Computed values

trigonal Tm₂O₂S(0001)/SiO₂(101) [P4₁2₁2] | r2SCAN+rVV10 with HSE06 band edges (remark: 4f levels left out) | barrier height for holes going from Tm₂O₂S to SiO₂: 3.09 eV | barrier height for electrons going from SiO₂ to Tm₂O₂S: -0.334 eV
C-terminated tungsten carbide-structured WC(0001) covered by Mg(0001) | r2SCAN+rVV10 | ideal work of separation (W_sep): 4.49 J m-2 | W_adh (upper limit 2 × metal surface energy): 1.33 J m-2 | wetting angle: 0 deg | vertical distance across the interface: 1.32 angstrom
CdSe(0001)/Mo₃Si interface | r²SCAN | areal energy density of the interface: 1.26 J m-2
hexagonal NiAs(10-10) on rhombohedral InF₃(0001) | r2SCAN+rVV10 with HSE06 band edges (remark: this method failed a lab check: a barrier's change between two metals on one substrate) | Schottky barrier height for electrons: 1.59 eV | Schottky barrier height for holes: 4.85 eV